Task: estimate the rev-vdW-DF2 result for a 4-monolayer MoSe₂ film in the AbA/BcB/CaC/AbA configuration (stacking order: bottom → top, anions: uppercase, doping: symmetric dual gate, carrier temperature: 300 K, geometry: fixed) (remark: not checked against measurements).
Answer: layer-resolved carrier fraction (layer 3 from the bottom, n_e = 1×10¹³ cm⁻²) 0.24, layer-resolved carrier fraction (layer 4 from the bottom, n_e = 1×10¹³ cm⁻²) 0.08, layer-resolved carrier fraction (layer 1 from the bottom, n_e = 3×10¹³ cm⁻²) 0.30, layer-resolved carrier fraction (layer 2 from the bottom, n_e = 3×10¹³ cm⁻²) 0.32, layer-resolved carrier fraction (layer 3 from the bottom, n_e = 3×10¹³ cm⁻²) 0.25 and layer-resolved carrier fraction (layer 4 from the bottom, n_e = 3×10¹³ cm⁻²) 0.14

Task: estimate the rev-vdW-DF2 result for a 4-layer stack of WSe2 in AbA BcB CaC AbA stacking (sites lettered from the bottom, anions in capitals, doped by two symmetric gates, carriers at 300 K, atoms held fixed) (remark: not checked against measurements).
Answer: layer-resolved carrier fraction (layer 3 from the bottom, n_e = 1×10¹³ cm⁻²) 0.25, layer-resolved carrier fraction (layer 4 from the bottom, n_e = 1×10¹³ cm⁻²) 0.09, layer-resolved carrier fraction (layer 1 from the bottom, n_e = 3×10¹³ cm⁻²) 0.30, layer-resolved carrier fraction (layer 2 from the bottom, n_e = 3×10¹³ cm⁻²) 0.31, layer-resolved carrier fraction (layer 3 from the bottom, n_e = 3×10¹³ cm⁻²) 0.24 and layer-resolved carrier fraction (layer 4 from the bottom, n_e = 3×10¹³ cm⁻²) 0.15